Q: What does r2SCAN+D3(BJ) give for monoclinic AuAg3 (space group C2/m)?
A: The average DOS within approximately ±0.2 eV of the Fermi level is 0.231 states/eV per atom and the average Fermi velocity is 13.05 10⁵ m/s.

Task: estimate the PBEsol result for a (0 0 1)-oriented surface of tetragonal Nb2Ru (space group I4/mmm) (d_slab = 4.8 Å).
Answer: average DOS within approximately ±0.2 eV of the Fermi level 1.431 states/eV per atom

Task: estimate the r²SCAN result for rhombohedral PtAgCu5Al (space group R3m).
Answer: average DOS within approximately ±0.2 eV of the Fermi level 0.334 states/eV per atom

Task: estimate the HSE06 result for a (1 1 0)-oriented surface of tetragonal Hf4Ru5Sn (space group P4/mmm) (d_slab = 9.1 Å) (remark: doubtful).
Answer: average DOS within approximately ±0.2 eV of the Fermi level 0.388 states/eV per atom

Task: estimate the vdW-DF-cx result for a (1 0 1)-oriented surface of tetragonal La5Ag4Cu (space group P4/mmm) (d_slab = 3.6 Å).
Answer: average DOS within approximately ±0.2 eV of the Fermi level 1.470 states/eV per atom

Q: What does r2SCAN+D3(BJ) give for a (0 0 1)-oriented surface of tetragonal Pd4Ag5 (space group I4/mmm) (d_slab = 6.0 Å) (remark: doubtful)?
A: The average DOS within approximately ±0.2 eV of the Fermi level is 0.502 states/eV per atom.

Task: estimate the r2SCAN-L result for tetragonal TaCo4Al5 (space group P4/mmm).
Answer: average DOS within approximately ±0.2 eV of the Fermi level 0.462 states/eV per atom

Q: What does rVV10 give for rhombohedral HfZrSnSe6 (space group R3)?
A: The average DOS within approximately ±0.2 eV of the Fermi level is 0.245 states/eV per atom.